[PET-MAD-S 1.6 (machine-learned potential)] Zn3SeTe2 (Cc): lowest optical phonon at the zone centre (negative if imaginary) = 48.00 cm⁻¹
[vdW-DF-C09] CTe2 (Cmce), at 1.5 GPa: lowest optical phonon at the zone centre (negative if imaginary) = 53.25 cm⁻¹
[r2SCAN meta-GGA] La2RbKO4 (P-6m2): lowest optical phonon at the zone centre (negative if imaginary) = 38.31 cm⁻¹
[SevenNet-0 (machine-learned potential)] AgSeO2F (P21/m): lowest optical phonon at the zone centre (negative if imaginary) = -26.51 cm⁻¹
[DFT-LDA] Ni4PtPd2Co (P4/mmm): lowest optical phonon at the zone centre (negative if imaginary) = 110.9 cm⁻¹
[HSE06 hybrid DFT] In2Cu2NiAuHf2 (P-4m2): lowest optical phonon at the zone centre (negative if imaginary) = 55.12 cm⁻¹
[MACE-MPA-0 (machine-learned potential)] Bi3CuAuCo (P-3m1): lowest optical phonon at the zone centre (negative if imaginary) = 30.21 cm⁻¹
[rVV10] C10H2F4O2S (P-1), pressurized to 2 GPa: lowest optical phonon at the zone centre (negative if imaginary) = 64.26 cm⁻¹
[PET-OMat-S (machine-learned potential)] CrMgRbBr6 (P312): lowest optical phonon at the zone centre (negative if imaginary) = 43.29 cm⁻¹
[GGA-PBEsol] IrMoNb2 (Fm-3m): lowest optical phonon at the zone centre (negative if imaginary) = 143.6 cm⁻¹
[SevenNet-0 (machine-learned potential)] Sn3Cu8 (C2/m): lowest optical phonon at the zone centre (negative if imaginary) = 41.18 cm⁻¹
[MACE-MPA-0 (machine-learned potential)] AlMn2WB4 (Pmmm): lowest optical phonon at the zone centre (negative if imaginary) = 137.3 cm⁻¹
[r²SCAN+D3(BJ)] PbH3BrClF (Pnma): lowest optical phonon at the zone centre (negative if imaginary) = 13.93 cm⁻¹
[PET-OMat-S (machine-learned potential)] Co5O8 (F-43m): lowest optical phonon at the zone centre (negative if imaginary) = 198.5 cm⁻¹
[rVV10] C4H12AuN2O6 (C2/c), at the lattice parameters of C4H12CuN2O6: lowest optical phonon at the zone centre (negative if imaginary) = 40.72 cm⁻¹
[PET-OMAD-S (machine-learned potential)] Cd2Si (Fm-3m): lowest optical phonon at the zone centre (negative if imaginary) = 104.2 cm⁻¹
[HSE06+D3] SiH8 (I-4m2), pressurized to 2 GPa: lowest optical phonon at the zone centre (negative if imaginary) = 102.5 cm⁻¹
[vdW-DF3-opt1] AgAuSn (F-43m): lowest optical phonon at the zone centre (negative if imaginary) = 110.1 cm⁻¹
[WC] tetragonal PtS, (001) in-plane biaxial strain of -0.75%: lowest optical phonon at the zone centre (negative if imaginary) = 105.3 cm⁻¹
[SevenNet-l3i5 (machine-learned potential)] GaLuH4F2 (I4/mmm): lowest optical phonon at the zone centre (negative if imaginary) = -299.0 cm⁻¹
[SevenNet-0 (machine-learned potential)] TaZr3Sb2As2 (P-6m2): lowest optical phonon at the zone centre (negative if imaginary) = 31.13 cm⁻¹
[PET-OMat-S (machine-learned potential)] In2Al3N4Sb (Imm2): lowest optical phonon at the zone centre (negative if imaginary) = 71.83 cm⁻¹
[GFN1-xTB (tight binding)] PtIr7 (Fmm2): lowest optical phonon at the zone centre (negative if imaginary) = -42.39 cm⁻¹
[MACE-MPA-0 (machine-learned potential)] CdCuAgY (F-43m): lowest optical phonon at the zone centre (negative if imaginary) = 74.35 cm⁻¹